First-principles data

At the SevenNet-l3i5+D3(BJ) (machine-learned potential) level, a 2D sheet of NiBr₂ (two layers, turned 180°, Br over a deeper Br) shows a bilayer E_bind per unit area of 0.250 J/m^2. According to DFT-LDA, a 2D sheet of PbSe (two layers, turned 180°, Pb over a hollow) has a bilayer E_bind per unit area of 0.308 J/m^2. According to PET-MAD-S 1.6+D3(BJ) (machine-learned potential), a 2D sheet of MoS₂ (two layers, turned 180°, S over S) has a bilayer E_bind per unit area of 0.286 J/m^2. According to PBE+D3(BJ), a 2D sheet of InGaS₂ (two layers, turned 180°, S over In) has a bilayer E_bind per unit area of 0.281 J/m^2. According to DFT-LDA, a 2D sheet of InGaSe₂ (two layers, parallel, Se over a hollow) has a bilayer E_bind per unit area of 0.155 J/m^2. According to rVV10, a 2D sheet of WSeTe (two layers, turned 180°, Se over Te) has a bilayer E_bind per unit area of 0.316 J/m^2. At the MACE-MPA-0+D3(BJ) (machine-learned potential) level, a 2D sheet of PbI₂ (two layers, parallel, I over Pb) shows a bilayer E_bind per unit area of 0.183 J/m^2. At the r2SCAN+D3(BJ) level, a 2D sheet of BiSbSTe₂ (two layers, parallel, Te over Te) shows a bilayer E_bind per unit area of 0.319 J/m^2.